First-principles data

CsCuZrTe2S in Cmcm, No. 63
functional: HSE06 hybrid DFT
calculated energy band gap: 0.44 eV

Cs3KHg2F9 in P-3m1, No. 164
functional: HSE06 hybrid DFT
calculated energy band gap: 0.00 eV

CaMn2SbO4 in C2/c, No. 15
functional: r2SCAN+U
calculated energy band gap: 0.00 eV

AsSe2 in C2
functional: HSE06 hybrid DFT
calculated energy band gap: 1.77 eV

MgTi2Pt4Zn in R-3m, No. 166
functional: r2SCAN meta-GGA
calculated energy band gap: 0.00 eV

Mg2SeS in P-4m2, No. 115
functional: HSE06 hybrid DFT
calculated energy band gap: 3.83 eV

TlCr2Se4 in P2/m
functional: HSE06 hybrid DFT
calculated energy band gap: 0.00 eV

NaAgPbCl4 in Imma, No. 74
functional: HSE06 hybrid DFT
calculated energy band gap: 4.22 eV

Al4SbAs3 in P-43m
functional: GW (G0W0 from r2SCAN)
calculated energy band gap: 1.70 eV

Hf3FeIr2 in Cmmm, No. 65
functional: r2SCAN meta-GGA
calculated energy band gap: 0.00 eV

KFe3(CO3)4 in C2, No. 5
functional: HSE06 hybrid DFT
calculated energy band gap: 1.03 eV

K2ScGaBr6 in R-3
functional: r2SCAN+rVV10
calculated energy band gap: 2.63 eV

K2ThS3 in C2/m, No. 12
functional: r2SCAN+rVV10
calculated energy band gap: 3.37 eV

Cs3AuS2 in R-3c, No. 167
functional: HSE06 hybrid DFT
calculated energy band gap: 3.20 eV

BaTe2 (barium ditelluride) in C2/m, No. 12
functional: HSE06 hybrid DFT
calculated energy band gap: 0.64 eV

KCoMnCl6 in P1
functional: HSE06 hybrid DFT
calculated energy band gap: 1.78 eV

Bi2GaTaO7 in Imma, No. 74
functional: HSE06 hybrid DFT
calculated energy band gap: 3.17 eV

Y8GeSi3Se4 in R-3m, No. 166
functional: HSE06 hybrid DFT
calculated energy band gap: 0.00 eV

Y2Ti2SiO9 in C2/m
functional: HSE06 hybrid DFT
calculated energy band gap: 4.28 eV

Rb2SnBr5Cl in I4mm, No. 107
functional: HSE06 hybrid DFT
calculated energy band gap: 2.35 eV

Lu2FeS4 in Fd-3m, No. 227
functional: HSE06 hybrid DFT
calculated energy band gap: 2.03 eV

CeNiUO6 in P-31c, No. 163
functional: r2SCAN+U
calculated energy band gap: 1.72 eV

Na2SnTeO6 in P-31c, No. 163
functional: HSE06 hybrid DFT
calculated energy band gap: 4.28 eV

NaCeBe2H8 in R-3, No. 148
functional: HSE06 hybrid DFT
calculated energy band gap: 3.42 eV

C14H13NO4S in P21, No. 4
functional: r2SCAN+rVV10
calculated energy band gap: 3.64 eV

BaTiSi3O9 in P-6c2, No. 188
functional: GW (G0W0 from r2SCAN)
calculated energy band gap: 6.16 eV

Rh2AuGa2 in P4/mbm, No. 127
functional: r2SCAN meta-GGA
calculated energy band gap: 0.00 eV

K3TeS2 in P-62m
functional: HSE06 hybrid DFT
calculated energy band gap: 1.10 eV

NbRu6In5 in Cmmm, No. 65
functional: r2SCAN meta-GGA
calculated energy band gap: 0.00 eV

HfTi3 in P63/mmc, No. 194
functional: r2SCAN meta-GGA
calculated energy band gap: 0.00 eV

AcMo3(BO3)4 in R32
functional: HSE06 hybrid DFT
calculated energy band gap: 4.02 eV

Pr2Be2SiO7 melilite
functional: r2SCAN meta-GGA
remark: 4f levels left out
calculated energy band gap: 5.55 eV